At the r2SCAN level, NiMnFeCl₆ (Pnn2) shows a formation energy from the elements of -1.2 eV/atom.